First-principles data

RPBE//rev-vdW-DF2 predicts that AlCl3* → AlCl2* + Cl* on Rh(100) (remark: it probably has a faster way to split) has an energy barrier for the surface reaction from the adsorbed initial state of 0.06 eV and an apparent activation barrier, referenced to the gas-phase reactant of -1.14 eV.
optB88-vdW//rev-vdW-DF2 predicts that the elementary step Co(CH2CHCH2)(CO)3* → Co(CH2CHCH)(CO)3* + H* on the H-precovered (8.1 per nm²) Si-terminated CoSi2(111) surface (1.49 nm² cell) (remark: the same calculation in rev-vdW-DF2 missed its lab check on clean surfaces' barriers; the layer has a lower arrangement that the search missed; the barrier may be far too high, as the path may not begin at the reactant's lowest pose) has an energy barrier for the surface reaction from the adsorbed initial state of 1.14 eV.
RPBE//rev-vdW-DF2 predicts that the reaction Al(N(CH3)2)2(hfac)* → Al(N(CH3)2)(hfac)* + N(CH3)2* on Al/Cu-terminated η2-CuAl(001) (axes b < c < a) (hfac: hexafluoroacetylacetonate) has an energy barrier for the surface reaction from the adsorbed initial state of 0.51 eV and an apparent activation barrier, referenced to the gas-phase reactant of -0.64 eV.
rev-vdW-DF2 predicts that CH3CCH3* → CH3CCH2* + H* on the Al-terminated Ni2Al3(10-11) surface (remark: this method missed its lab check) has an energy barrier for the surface reaction from the adsorbed initial state of 1.07 eV.
rev-vdW-DF2 gives CH3CHOH* → CH3CHO* + H* on Ni(111) (remark: this method missed its lab check) an energy barrier for the surface reaction from the adsorbed initial state of 0.66 eV.
r2SCAN+rVV10//rev-vdW-DF2 gives the surface reaction CH3CNCH2* → CH3C* + CH2N* on θ-phase CuAl2(101) (Al/Cu termination) (remark: the same calculation in rev-vdW-DF2 missed its lab check) an energy barrier for the surface reaction from the adsorbed initial state of 1.46 eV.
r2SCAN+rVV10//rev-vdW-DF2 gives the decomposition of CH3C(O)CHC(CH2)O* into CH3CCHC(CH2)O* and O* over Ni/Si-terminated NiSi(010) (lattice constants ordered b < a < c) (remark: the same calculation in rev-vdW-DF2 missed its lab check) an energy barrier for the surface reaction from the adsorbed initial state of 1.47 eV.
optB88-vdW//rev-vdW-DF2 predicts that *CH3CH2I → *CH2CH2I + *H on Ir(111) predosed with iodine to 4.8 atoms nm⁻² (1.03 nm² cell) (remark: the same calculation in rev-vdW-DF2 missed its lab check on clean surfaces' barriers; the layer rearranges into a higher form than its reference, and a lower one may exist) has an energy barrier for the surface reaction from the adsorbed initial state of 1.03 eV, a reverse activation barrier from the separately adsorbed products of 0.95 eV, an apparent activation barrier, referenced to the gas-phase reactant of 0.34 eV and a change in transition-state energy from the clean surface, with both energies relative to the gas of 1.24 eV.
rev-vdW-DF2 predicts that the reaction Mo(acac)3* → Mo(acac)2* + acac* on Mo(110) precovered with 24.0 B per nm² (1.75 nm² cell, acac: acetylacetonate) (remark: this method missed its lab check on clean surfaces' barriers; the search may have missed a lower arrangement of the layer; DFT didn't follow the whole path) has an energy barrier for the surface reaction from the adsorbed initial state of 0.76 eV and an apparent activation barrier, referenced to the gas-phase reactant of -1.48 eV.
rev-vdW-DF2 predicts that the SiH4* → SiH3* + H* elementary reaction on Si-terminated MnP-type RhSi ((011) facet, axes b < a < c) with an Cl precoverage of 8.8 per nm² (1.58 nm² cell) (remark: this method missed its lab check on clean surfaces' barriers; the saddle is mainly another motion than the bond's breaking) has an energy barrier for the surface reaction from the adsorbed initial state of 0.30 eV and a reverse activation barrier from the separately adsorbed products of 1.35 eV.
r2SCAN+rVV10//rev-vdW-DF2 predicts that the elementary step AlCl2* → AlCl* + Cl* on D0₂₃-type ZrAl3(110) with Al termination (remark: the same calculation in rev-vdW-DF2 missed its lab check) has an energy barrier for the surface reaction from the adsorbed initial state of 0.29 eV.
RPBE//rev-vdW-DF2 gives ligand detachment on Al-terminated NiAl(100) (Al(N(CH3)3) → Al + N(CH3)3, all species adsorbed) an energy barrier for the surface reaction from the adsorbed initial state of 0.80 eV.